WC run on ScPd₂Pb in #225, point defect Bi_Pb, 25% Bi-doped finished: near-Fermi-level density of states (DOS, window half-width ≈ 0.4 eV) = 0.476 states/eV per atom
r2SCAN run on Cd₄FeOTe₃Se in #1 (remark: doubtful: the run may have ended in a false, metastable or unconverged electronic or spin state) finished: near-Fermi-level density of states (DOS, window half-width ≈ 0.4 eV) = 0.276 states/eV per atom, electron spin polarization in an energy window around EF = -97.40 %
LDA run on Ti₂PBi in #194 finished: near-Fermi-level density of states (DOS, window half-width ≈ 0.4 eV) = 0.567 states/eV per atom
HSE06 run on TiCoAl in #194, point defect Zn_Al (site 1 of 2), 1 in every 12 substituted (remark: doubtful: the average over energy may be far from the value at the Fermi level itself, and can even change the other way) finished: near-Fermi-level density of states (DOS, window half-width ≈ 0.4 eV) = 0.213 states/eV per atom
AM05 run on Ru₃Rh₂CoAl₆ in #12, point defect Pt_Ru (site 1 of 2), 1 in every 6 substituted finished: near-Fermi-level density of states (DOS, window half-width ≈ 0.4 eV) = 0.303 states/eV per atom
r2SCAN+D3(BJ)-ATM+SOC run on Hf₃Zr₃VBi₂ in #157, neutral vanadium self-interstitial, 27-atom supercell (remark: doubtful: the average over energy may be far from the value at the Fermi level itself, and can even change the other way) finished: near-Fermi-level density of states (DOS, window half-width ≈ 0.4 eV) = 0.788 states/eV per atom
BEEF-vdW run on ordered Ba₁.₅Ca₁.₅Mg in #12 finished: near-Fermi-level density of states (DOS, window half-width ≈ 0.4 eV) = 1.254 states/eV per atom
HSEsol+SOC run on Zr₂Ta₂WC₅ in #12, point defect Hf_Zr, 1 in every 6 substituted finished: near-Fermi-level density of states (DOS, window half-width ≈ 0.4 eV) = 0.214 states/eV per atom
TM run on rhombohedral antimony in #166, point defect Au_Sb, 6.25% Au-doped finished: near-Fermi-level density of states (DOS, window half-width ≈ 0.4 eV) = 0.407 states/eV per atom
r2SCAN+SOC run on TiBi₂ in #70 finished: near-Fermi-level density of states (DOS, window half-width ≈ 0.4 eV) = 0.566 states/eV per atom
PBEsol run on Nb₂FeZn in #65 finished: near-Fermi-level density of states (DOS, window half-width ≈ 0.4 eV) = 0.919 states/eV per atom
HSE06 run on Hf4NbCN4 in R3m, neutral H interstitial, 30-atom cell finished: near-Fermi-level density of states (DOS, window half-width ≈ 0.4 eV) = 0.256 states/eV per atom
PBEsol run on RhPt₂Zn₄ in #139, neutral point defect Rh_Zn, 28-atom supercell finished: near-Fermi-level density of states (DOS, window half-width ≈ 0.4 eV) = 0.380 states/eV per atom
MS1 run on Y₂PdSe in #166, point defect Cl_Se, 1 in every 7 substituted finished: near-Fermi-level density of states (DOS, window half-width ≈ 0.4 eV) = 0.596 states/eV per atom
optPBE-vdW run on SrVNiAs₂ in #119, neutral point defect Hᵢ, 25-atom supercell finished: near-Fermi-level density of states (DOS, window half-width ≈ 0.4 eV) = 0.536 states/eV per atom, electron spin polarization in an energy window around EF = 35.42 %, total magnetization of the cell = 5.526 μ_B, highest spin magnetic moment among all atomic sites = 1.236 μ_B
r2SCAN run on Mg₆Ga₅N in #167, point defect Si_Ga (10-fold site), 1 in every 10 substituted finished: near-Fermi-level density of states (DOS, window half-width ≈ 0.4 eV) = 0.264 states/eV per atom
r2SCAN run on Hf₈CN₇ in #10, neutral point defect V_Hf (site 4 of 4), 32-atom supercell finished: near-Fermi-level density of states (DOS, window half-width ≈ 0.4 eV) = 0.233 states/eV per atom
HSE06 run on La₆SbTe₃S₂ in #12, point defect Se_S, 1 in every 6 substituted finished: near-Fermi-level density of states (DOS, window half-width ≈ 0.4 eV) = 0.405 states/eV per atom
rVV10 run on HfTi4Te10 in P-3m1 finished: near-Fermi-level density of states (DOS, window half-width ≈ 0.4 eV) = 0.543 states/eV per atom
LDA run on Ir3PtNi4Si8 in Pm, neutral Ir vacancy (next to 4 Ir and 6 Si), 32-atom cell finished: near-Fermi-level density of states (DOS, window half-width ≈ 0.4 eV) = 0.278 states/eV per atom
r2SCAN+rVV10 run on tantalum disilicide in #153, point defect Co_Ta, 1 in every 9 substituted finished: near-Fermi-level density of states (DOS, window half-width ≈ 0.4 eV) = 0.301 states/eV per atom
r2SCAN run on Ti₂MnRh₂CuGa₂ in #115, neutral point defect Mn_Ga, 32-atom supercell finished: near-Fermi-level density of states (DOS, window half-width ≈ 0.4 eV) = 0.400 states/eV per atom, electron spin polarization in an energy window around EF = 6.97 %, total magnetization of the cell = 4.336 μ_B, highest spin magnetic moment among all atomic sites = 3.923 μ_B
revTPSS run on Mg3RhPd2Ga3 in P-62m finished: near-Fermi-level density of states (DOS, window half-width ≈ 0.4 eV) = 0.382 states/eV per atom
r2SCAN+D3(BJ) run on Sb₃Se₂ in #166, point defect Te_Se, 1 in every 14 substituted finished: near-Fermi-level density of states (DOS, window half-width ≈ 0.4 eV) = 0.480 states/eV per atom